First-principles data

According to DFT (r2SCAN), Mn segregated at the Σ5 (310)[001] symmetric tilt grain boundary in fcc Ir (X_Ir substitutional at the GB, distance to GB plane 0.6 Å, one X atom per 0.94 nm²) (remark: this method missed its lab check) has a segregation energy from a substitutional site in bulk Ir (negative if bound) of 0.36 eV.